Calculated properties

perovskite-type CaTiO3 in which sodium replaces 4 of the calcium atoms and tantalum replaces 4 of the titanium atoms in 8 formula units, single quasirandom configuration, fully relaxed at zero pressure
functional: DFT-PBEsol
remark: not checked against measurements; the perovskite cell's tilts and polarity may come from its cation order
formation energy relative to 0.5 perovskite CaTiO3 + 0.5 perovskite NaTaO3: 56.1 meV per formula unit